DFT results

layer of iodine atoms adsorbed on the silicon-terminated (021) face of ZrSi<sub>2</sub> (indexed with c < a < b), lateral cell area: 0.92 nm² | r²SCAN+rVV10//rev-vdW-DF2 (remark: not checked against measurements; the surface itself rearranges; at best metastable in rev-vdW-DF2) | average formation energy per adsorbate with respect to I2 gas, 7.6 adsorbates/nm²: -1.34 eV
Σ59 (553)[1-10] symmetric tilt grain boundary in diamond-cubic C | HSE06 (remark: not checked against measurements) | grain boundary energy per unit area: 2.296 J/m2
In<sub>2</sub>O<sub>3</sub> in the amorphous phase, In atom (bonded to 5 O; 3.90 Å from the defect) at interstitial H (charge +1; as a hydroxyl; nearest metals In at 2.6 Å, In at 2.6 Å, In at 2.6 Å, In at 3.1 Å and In at 3.5 Å) | HSE06 on r²SCAN geometries (remark: such values missed their lab check, which had only other elements; a learned potential made the glass) | ¹¹⁵In C_Q: 276 MHz
rutile TiO<sub>2</sub>, interstitial chlorine atom | r²SCAN with HSE06 band edges (remark: a lower state may be missing; the guest may have taken a host atom's site) | highest stable defect charge state: 1 e | lower limit of the stable charge states: -1 e
α-cristobalite SiO2(101) with 4.9 NH2 per nm², reaction NH2* + aniline → NHPh* + NH3, 1.63 nm² cell, gas at 10 Pa | transition-state theory on r²SCAN+rVV10 (remark: this method missed its lab check on sticking probabilities; the slab has a lower form; the surface is metastable, as it has a lower form) | log10 of the site-normalised net rate (s⁻¹) at 150 °C, parallel reactions not considered: -10.6 | log10 of the site-normalised net rate (s⁻¹) at 250 °C, parallel reactions not considered: -8.8 | log10 of the site-normalised net rate (s⁻¹) at 350 °C, parallel reactions not considered: -7.6 | log10 of the site-normalised net rate (s⁻¹) at 450 °C, parallel reactions not considered: -6.7
dissociative electron attachment to gas-phase Al(SH)<sub>3</sub> forming SH⁻ and Al(SH)<sub>2</sub> | r²SCAN-D4//ωB97X-D3(BJ) (remark: not checked against measurements) | thermodynamic threshold energy at 0 K: 1.61 eV
a-InGaZnO<sub>4</sub> (cooling rate 270 K/ps), O atom (bonded to 2 Ga and 2 Zn; 3.79 Å from the defect) at an O vacancy (charge +2; the missing O was bonded to 1 Ga and 2 Zn; nearest metals Ga at 2.0 Å, Ga at 3.0 Å, Zn at 3.0 Å, Zn at 3.0 Å and Ga at 3.1 Å) | r2SCAN (remark: not checked against measurements; a learned potential made the glass; includes a lasting rearrangement of the glass; without the cell's charged background, about 0.2 eV higher per unit of positive charge; with the core hole its sign may differ) | initial-state O 1s core-level binding energy shift relative to the O average in the defect-free film: 0.69 eV | initial-state contribution to the O 1s binding energy shift, referenced to the same atom with no defect present: 0.14 eV
CF<sub>3</sub>NF<sub>2</sub> → CF<sub>3</sub> + NF<sub>2</sub> (gas phase), parent molecule: pentafluoromethylamine | PBE0-D3(BJ)//ωB97X-D3(BJ) (remark: not checked against measurements) | 0 K bond dissociation energy: 2.46 eV
tetragonal SrTiO<sub>3</sub> in I4/mcm, aluminum substitutional on titanium, charge 0, spin 1/2, about C1 symmetry, nucleus: O with 1 Al at 1.92 Å, 1 Ti at 2.16 Å and 3 Sr at 2.75 to 2.81 Å, with the most spin | HSE06 (remark: this charge is never the stable one; some of the distortion may be the host's own) | isotropic hyperfine parameter a for ¹⁷O: -40.5 MHz | ¹⁷O axial hyperfine parameter b with A∥ = a + 2b: -108 MHz | ¹⁷O NQCC: -12.9 MHz | asymmetry of the EFG tensor: 0.29 | atomic spin population (Voronoi partitioning): 0.720 electrons | s-projected spin magnetization within the atom's PAW sphere: 0.010 electrons
amorphous Si<sub>3</sub>N<sub>4</sub> surface with 4.3 NH<sub>2</sub> nm⁻² and 4.3 NH nm⁻², reaction [C2H3O2]* + Mo(C6H6)2 → [C2H3O2]Mo(C6H6)* + C6H6 at a full inhibitor layer of acetic acid (bound by AcOH + NH2* → C2H3O2* + NH3; 4.3 per nm²), less one molecule per cell,, 1.16 nm² periodic slab, gas held at 10 Pa | transition-state theory on r²SCAN+rVV10 (remark: not checked against measurements; from a constrained structure, not a true saddle; its edge-sharing tetrahedra may be unusually reactive; one patch of a glass that a learned potential made; the slab has a lower form; the true top may be higher; with estimated vibrations) | Arrhenius activation energy of the surface reaction starting from the adsorbed state at 250 °C: 0.69 eV | log10 A (s⁻¹), reaction from the adsorbed state, 250 °C: 12.2 | log10[k(250 °C)/s⁻¹] for the adsorbed precursor state reacting: 5.6
Co in P63/mmc, cleavage through a sheet of Sn on Co sites in the (0001) plane, 4.78 Sn per nm² or 1 per 4 primitive cells of the plane, neutral cell, cut between atomic planes 1.98 Å apart, with Sn on the relaxed surface after cleaving | PBEsol | E<sub>vac</sub> − E<sub>F</sub> (of the face with Sn): 4.41 eV
bare W(110), reaction MoF6 → MoF6* (between the inhibitors) at a full inhibitor layer of pyridine (bound by pyridine → C5H4N* + ½ H2; 4.7 per nm²), less one molecule per cell,, 1.48 nm² cell, gas at 10 Pa | transition-state theory on r²SCAN+rVV10 (remark: not checked against measurements; from a constrained structure, not a true saddle; other bonds change too; the adsorbed precursor is ionized, so this holds only at about one per cell; the inhibitors move aside, over an unknown barrier; the top may be a constrained point on the way into the layer; with estimated vibrations) | log10 of the site-normalised net rate (s⁻¹) at 250 °C, parallel reactions not considered: 4.2 | log10 of the site-normalised net rate (s⁻¹) at 400 °C, parallel reactions not considered: 4.1 | log10 of the site-normalised net rate (s⁻¹) at 550 °C, parallel reactions not considered: 4.0
O-deficient orthorhombic Pca2_1 ZrO<sub>2</sub> with uncompensated vacancies on 4.69% of the O sites, stress-free Zr<sub>32</sub>O<sub>61</sub> cell, monodomain, 1 = long axis, 3 = polarization direction with fluorite as the nonpolar reference | LDA (remark: not checked against measurements) | elastic stiffness C<sub>44</sub>: 86 GPa | elastic stiffness C<sub>55</sub>: 94 GPa | elastic stiffness C<sub>66</sub>: 131 GPa
diamond cubic Si in Fd-3m, interstitial vanadium (V, which isn't a vacancy), charge +2, spin 3/2, about Td symmetry, nucleus: Si with 4 Si at 2.35 to 2.36 Å, 4.53 Å from the atom with the most spin, mean of 12 alike | PBEsol on HSE06 geometries (remark: the isotropic part lacks core polarization) | A<sub>iso</sub>(²⁹Si): -1.40 MHz | anisotropic part b of the silicon-29 hyperfine interaction (where A∥ = a + 2b): 0.16 MHz
wurtzite GaN in P6<sub>3</sub>mc, molybdenum substitutional on gallium, defects of charge +3 at 1×10²⁰ cm⁻³, no scattering by free electrons or holes, mean over crystal directions | r²SCAN + T-matrix and Boltzmann transport (remark: this method missed its lab check on dopants that give free carriers) | phonon thermal conductivity at 300 K with the defect's mass mismatch but unchanged force constants: 202 W/(m·K)
SiH<sub>2</sub>OH adsorbed on the Si-terminated (10-11) surface of hexagonal MoSi<sub>2</sub> | optB88-vdW//rev-vdW-DF2 (remark: the same calculation in rev-vdW-DF2 missed its lab check; the surface itself rearranges; some starts fell apart, so it may be short-lived) | formation energy referenced to gas-phase H<sub>2</sub>O, SiH<sub>4</sub> and H<sub>2</sub>: -1.75 eV